First-principles data

orthorhombic InAl₃As₃Sb [Amm2], neutral antisite Al on the As sublattice (AlAs) (next to 3 Al and 1 In), 32-atom supercell, referenced to the pure elements; hybrid DFT (HSE06) (remark: doubtful: it includes the strain energy of another functional's geometry); formation energy E_f 3.49 eV
Y2SiS [I41/amd], neutral S vacancy, 32-atom cell, from the pure elements; DFT (PBEsol); formation energy E_f 4.78 eV
orthorhombic Ti₂TaAl₃ [Cmmm], neutral Al-site vacancy (VAl) (next to 4 Al, 4 Ta and 4 Ti), 36-atom supercell, referenced to the pure elements; optPBE-vdW (remark: doubtful: it includes the strain energy of another functional's geometry); formation energy E_f 2.63 eV
cubic TiPd₇ [Fm3̄m], neutral Ti-site vacancy (VTi), 32-atom host supercell, Ti-rich regime; TM (remark: doubtful: it includes the strain energy of another functional's geometry); formation energy E_f 3.24 eV
monoclinic CdHg₃Zn₂S₆ [Cm], neutral antisite Cd on the Zn sublattice (CdZn) (site 1 of 2), 36-atom supercell, referenced to the pure elements; DFT (r2SCAN) (remark: doubtful: it includes the strain energy of another functional's geometry); formation energy E_f 0.26 eV
SrAuSi [P3m1], neutral Au vacancy, 54-atom cell, from the pure elements; PET-OMat-S (machine-learned potential); formation energy E_f 2.15 eV
rhombohedral Zn₇S₄Te₃ [R3m], neutral Zn-site vacancy (VZn) (site 3 of 7), 42-atom supercell, referenced to the pure elements; hybrid DFT (HSE06) (remark: doubtful: it includes the strain energy of another functional's geometry); formation energy E_f 4.56 eV
tetragonal TaMnIrRh [I4̄m2], neutral Mn-site vacancy (VMn), 32-atom supercell, referenced to the pure elements; MACE-MPA-0 (machine-learned potential); formation energy E_f 1.57 eV